reaction in which HF cleaves the B–O bond of the borosilicate glass model fragment B(OH)₂-OSi(OH)₃ in an aqueous medium, extra explicit waters: 3, etchant: 1 M, mechanism: associative
functional: ωB97M-V/SMD//B3LYP-D4
remark: this method missed its lab check; in ωB97M-V/SMD it lies below a neighboring minimum, so is no barrier from that side
Gibbs energy of the second transition state relative to the separated reactants (H transfer, 25 °C): 28.9 kJ/mol

C15 YIr₂ [Fd3̄m, cubic], after r2SCAN structural relaxation
functional: HSE
mean Fermi velocity: 4.11 ×10⁵ m/s

O-site vacancy in 1:2 In:Zn amorphous oxide (cation atomic ratio), 156-atom supercell, sample 7
functional: DD-PBE0
remark: a learned potential made the glass; not checked against measurements; corrected for the glass's own relaxation
transition level below conduction band (+2/0, between each charge's most stable site): -0.29 eV

elementary step *CO → *C + *O on Ru(0001) in the presence of 5.9 preadsorbed CO per nm², supercell area of 1.02 nm²
functional: harmonic transition-state theory on rev-vdW-DF2
remark: this method missed its lab check on clean surfaces' barriers; any barrier to entering the layer is left out
log10 of the reaction probability per collision from the gas (300 °C, if the layer doesn't block it): -4.6

Mo in place of one Ti atom 4.2 Å below the TiN(100) surface
functional: r2SCAN+rVV10 on rescaled rev-vdW-DF2 geometries
remark: the same calculation in rev-vdW-DF2 missed its lab check on pure metals
substitution energy (Mo taken from solid Mo, Ti returned to solid Ti): 3.39 eV

gas-phase dissociative electron attachment e⁻ + WF5(NHtBu) → WF5 + NHtBu⁻
functional: PBE0-D3(BJ)//ωB97X-D3(BJ)
remark: not checked against measurements
thermochemical threshold energy at 0 K: 2.62 eV

A-type lanthanum oxide, substitutional copper impurity at the lanthanum site (CuLa), lowest-energy configuration for each charge state
functional: HSE
remark: the supercell may bias an open shell's anisotropy; it may have changed its form; not checked against measurements
change in formation energy at -2% biaxial strain in the (001) plane (charge -1, Fermi level at the valence band top): -116 meV

SiBrI₂(a) → SiI₂(a) + Br(a) on the Si-terminated (101̄2) face of NbSi₂
functional: RPBE//rev-vdW-DF2
remark: not checked against measurements; the surface itself rearranges
reaction energy (each species adsorbed separately): -0.41 eV